DFT results

Within DFT (r2SCAN), B6N5As (space group Cm) is found to have a theoretical band gap of 0.8 eV.

Within RPBE+D3, GaBNP (space group P-6m2) is found to have a volume of 16 Å³/atom.

Within EAM (force field), Al2CuNi (space group P-6m2) (remark: doubtful: it relaxed to a cell whose proportions differ from the given one's by over 8%) is found to have a shear modulus (Hill average) of 23.28 GPa, a Young's modulus (Hill average) of 63.18 GPa, an elastic constant C11 of 116.2 GPa, an elastic constant C12 of 70.05 GPa, an elastic constant C13 of 47.14 GPa and an elastic constant C33 of 107.1 GPa.

YAl2GaN4 (space group I4/mmm) was studied in MACE-MPA-0 (machine-learned potential), where its volume equals 11 Å³/atom.

Within PBEsol0, Ga5InAs6 (space group P3m1) is found to have a theoretical smallest direct gap of 1.470 eV.

Within DFT (PBE), a sheet of ReWSSe3 is found to have a density of states within about 0.2 eV of the Fermi level of 0.409 states/eV per atom.

AlGa2Y2N5 (space group I4mm) (lattice fixed to that of Sc2Ga2AlN5) was studied in DFT (PBE), where its mean distance to the nearest neighbour equals 2.012 Å and its mean distance from the Y site to its 6 nearest neighbours equals 2.248 Å.

Cu2Ni (space group I4/mmm) was studied in DFT (PBEsol), where its mean Fermi velocity equals 4.581 10⁵ m/s.

Within DFT (PBEsol), GaIn3N3As (space group P3m1) ((11-20)-plane biaxial strain: +1%) is found to have a volume of 17 Å³/atom.

Within PET-OMat-S (machine-learned potential), FeMnF4 (space group Cmmm) (remark: without LO-TO splitting) is found to have a top optical phonon of 459 cm-1.

Within DFT (PBE), HgLa4ZnSe8 (space group I-4) ((001)-plane biaxial strain: -2%) is found to have a volume of 32 Å³/atom.

Within AM05, Al6Ni2PtRh3 (space group P4mm) (under biaxial strain of -2.25% in the (001) plane, other dimensions fixed) is found to have a density of states within about 0.4 eV of the Fermi level of 0.357 states/eV per atom, an energy relative to the unstrained cell of 17.80 meV/atom and a mean in-plane stress, positive in tension of -10.35 GPa.